| Compound | Case | Method | Remark | Shortest hydrogen bond (O-H···N, from the surface's H to the acceptor) [Å] | Largest change in Hf-N bond length on adsorption [Å] | Largest change in Hf-C bond length on adsorption [Å] | Largest change in C-N bond length on adsorption [Å] |
|---|---|---|---|---|---|---|---|
| HfCp(NMe2)3 adsorbed on amorphous SiO2 with 4.1 OH per nm² | coverage 0.69 per nm², intact | r2SCAN+rVV10 | one small patch, and a learned potential made the glass; the surface is metastable, as it has a lower form; at best metastable, as a reacted form is lower in r2SCAN+rVV10 | 1.63 | 0.063 | -0.057 | 0.019 |